Computed values

(100) SnO2 surface (space group P42/mnm), rutile-type, Sn atom 1.03 Å beneath the top atom of a 19.0 Å slab with two oxygen-terminated surfaces, cut across a 0.53 Å interlayer gap, geometry optimized in the 1×1 cell
functional: r²SCAN
outward displacement from the bulk site: 0.02 Å
lateral displacement from the bulk site: 0.06 Å
Bader charge: 2.45 e
shortest Sn-O distance: 1.999 Å

(101) RuO2 surface (space group P42/mnm), rutile structure, 15.3 Å thick slab, O-terminated on both sides, relaxed in a (1×1) surface cell, cleaved between atomic planes 0.99 Å apart, topmost O atom
functional: r²SCAN
outward displacement from the bulk site: -0.08 Å
lateral displacement from the bulk site: 0.09 Å
Bader charge: -0.84 e
shortest O-Ru distance: 1.855 Å

CdSe (space group F-43m), (110) surface, 19.5 Å slab, relaxed in the 1×1 cell, cut between atomic planes 2.17 Å apart, with Cd and Se outermost on both sides, for the Cd atom 2.23 Å below the outermost atom
functional: r²SCAN
outward displacement from the bulk site: 0.12 Å
lateral displacement from the bulk site: 0.00 Å
Bader charge: 0.78 e
shortest Cd-Se distance: 2.631 Å

(211) Nb surface (space group Im-3m), surface relaxed with 1×1 periodicity, 16.2 Å slab terminated at a 1.35 Å interplanar gap, Nb lying 2.48 Å inward of the highest surface atom
functional: r²SCAN
remark: r2SCAN probably overstates the clean faces' magnetism
outward displacement from the bulk site: 0.00 Å
lateral displacement from the bulk site: 0.08 Å
Bader charge: 0.13 e
shortest Nb-Nb distance: 2.613 Å

Ir (space group Fm-3m), step running along the [1-10] direction on the (110) facet, Ir atom coordinated by 9 atoms within 3.25 Å, non-reconstructed (3 3 -1) vicinal with single-height steps separating terraces of width 5.8 Å
functional: PBEsol
outward displacement from the bulk site (normal to the vicinal surface): -0.07 Å
mean change in its bond lengths from the bulk: -1.6 %
centre of its occupied d states (relative to the Fermi level): -3.38 eV

(110) CoSi surface (space group P213), B20 structure, 15.5 Å slab, relaxed in the 1×1 cell, cut between atomic planes 0.39 Å apart, with Si outermost on both sides, for the Co atom 1.41 Å below the outermost atom
functional: r²SCAN
remark: r2SCAN probably overstates the clean faces' magnetism
outward displacement from the bulk site: 0.04 Å
lateral displacement from the bulk site: 0.05 Å
Bader charge: -0.46 e
shortest Co-Si distance: 2.279 Å
atomic magnetic moment: 0.38 μB

(01-12) SiO2 surface (space group P3121), α-quartz structure, 16.0 Å slab, relaxed in the 1×1 cell, cut between atomic planes 0.23 Å apart, with O outermost on one side and Si on the other, on the side cut with Si outermost, for the outermost O atom
functional: r²SCAN
remark: a lower magnetic state may have been missed; may depend on the slab's thickness; the slab may have begun to change phase, so it may depend on the thickness; the clean faces are a reconstruction, which may need heat to form; the indices depend on the axes' setting, which may be turned 180° about c from the usual one
outward displacement from the bulk site: -0.17 Å
lateral displacement from the bulk site: 1.08 Å
Bader charge: -1.61 e
shortest O-Si distance: 1.638 Å

TiN (space group Fm-3m), type A step edge (close-packed, square-microfaceted) on the titanium-terminated (111) face, unreconstructed single-layer step, vicinal (112) surface, terrace width 6.9 Å, most stable edge termination in PBEsol at mid-range chemical potentials, lowest-coordinated atom 3-fold N, excess of 1.3 N atoms per period relative to bulk plus terraces, for the 5-fold coordinated Ti atom (cutoff 2.53 Å)
functional: PBEsol
outward displacement from the bulk site (normal to the vicinal surface): 0.05 Å
mean change in its bond lengths from the bulk: -2.2 %
centre of its occupied d states (relative to the Fermi level): -3.38 eV

W (space group Im-3m), kink in a ledge lying along [001] on the (110) surface plane, unreconstructed kinked (14 7 -1) surface with 6.7 Å terraces and a kink every 11.0 Å, mean over W sites with CN = 13 (r_cut = 3.28 Å)
functional: PBEsol
outward displacement from the bulk site (normal to the vicinal surface): 0.02 Å
mean change in its bond lengths from the bulk: -0.5 %
centre of its occupied d states (relative to the Fermi level): -3.06 eV

ZrAl3 (space group I4/mmm), (001) surface, D023 structure, 17.2 Å slab, relaxed in the 1×1 cell, cut between atomic planes 2.14 Å apart, with 1 Al per cell outermost on one side and 2 Al per cell on the other, on the side cut with 2 Al per cell outermost, for the Zr atom 2.17 Å below the outermost atom
functional: r²SCAN
remark: r2SCAN probably overstates the clean faces' magnetism
outward displacement from the bulk site: -0.01 Å
lateral displacement from the bulk site: 0.00 Å
Bader charge: 0.81 e
shortest Zr-Al distance: 2.829 Å
atomic magnetic moment: 0.01 μB

(110) IrO2 surface (space group P42/mnm), rutile-type, Ir atom 1.25 Å beneath the top atom of a 15.9 Å slab with two oxygen-terminated surfaces, cut across a 0.74 Å interlayer gap, geometry optimized in the 1×1 cell
functional: r²SCAN
remark: may be of another magnetic state
outward displacement from the bulk site: -0.05 Å
lateral displacement from the bulk site: 0.00 Å
Bader charge: 1.63 e
shortest Ir-O distance: 1.915 Å

KTaO3 (space group Pm-3m), (100) surface, cubic perovskite structure, 16.0 Å slab, relaxed in the 1×1 cell, cut between atomic planes 2.00 Å apart, with K and O outermost on one side and Ta and O on the other, on the side cut with Ta and O outermost, for the O atom 2.07 Å below the outermost atom
functional: r²SCAN
remark: may depend on the slab's thickness
outward displacement from the bulk site: 0.13 Å
lateral displacement from the bulk site: 0.00 Å
Bader charge: -1.19 e
shortest O-Ta distance: 1.817 Å

Rh (space group Fm-3m), kink on the close-packed B-type step (triangular microfacet) on the (111) surface, 10-fold coordinated Rh site (neighbors within 3.20 Å) on vicinal (17 19 9) with 7.7 Å wide terraces and a kink–kink distance of 12.0 Å, no reconstruction
functional: PBEsol
outward displacement from the bulk site (normal to the vicinal surface): 0.03 Å
mean change in its bond lengths from the bulk: -0.1 %
centre of its occupied d states (relative to the Fermi level): -2.72 eV

Co (space group P63/mmc), [-12-10]-oriented step edge, as found on vicinal surfaces inclined toward (0001), on the (10-11) face, (20-23) vicinal slab, no reconstruction, step height 1 layer, terrace width 10.0 Å, short first interlayer spacing on the terrace, lowest-energy step-edge termination (PBEsol), minimum coordination number 7 at Co, mean for Co sites of coordination number 8 within 2.92 Å
functional: PBEsol
outward displacement from the bulk site (normal to the vicinal surface): -0.04 Å
mean change in its bond lengths from the bulk: -0.9 %
centre of its occupied d states (relative to the Fermi level): -2.04 eV
atomic magnetic moment: 1.79 μB

(100) Mo2C surface (space group Pbcn), ζ-Fe2N-type structure, axes a < c < b, 18.9 Å slab, relaxed in the 1×1 cell, a cut that shares one atomic plane's atoms between the two sides, with C outermost on both sides, for the Mo atom 1.01 Å below the outermost atom
functional: r²SCAN
outward displacement from the bulk site: -0.14 Å
lateral displacement from the bulk site: 0.17 Å
Bader charge: 0.55 e
shortest Mo-C distance: 2.032 Å

SiC (space group P63mc), (10-10) surface, 6H polytype, 16.0 Å slab, relaxed in the 1×1 cell, a cut that shares one atomic plane's atoms between the two sides, with Si and C outermost on both sides, for the Si atom 0.69 Å below the outermost atom
functional: r²SCAN
remark: may depend on the slab's thickness
outward displacement from the bulk site: 0.10 Å
lateral displacement from the bulk site: 0.00 Å
Bader charge: 2.81 e
shortest Si-C distance: 1.823 Å
atomic magnetic moment: 0.02 μB